1. unmodified tungsten (110), ordered monolayer of the thiol C4H10S (R-SH → RS* + ½ H2, R = butyl), 3.54 molecules/nm², 1 per cell: optB88-vdW on rev-vdW-DF2 geometries (remark: not checked against measurements; noisy by about 0.05 eV) WF of the uncoated surface 5.05 eV